Computed values

Formula	Space group	Case	Theory	Remark	Charge-state transition level (0/1−) referenced to the VBM [eV]	Charge-state transition level (0/1−) under the CBM [eV]
CdAl₄Sb₄S	No. 160	C_Sb defect, on the 3a site, fractional coordinates 0, 0, 0.74	DD-RSH-CAM	-	0.05	1.40
Sr₆Al₇O₁₆F	No. 122	Li_Sr defect, 8d site (0.64, 0.25, 0.12)	r²SCAN with HSE06 band edges	further charges may be stable	2.12	3.14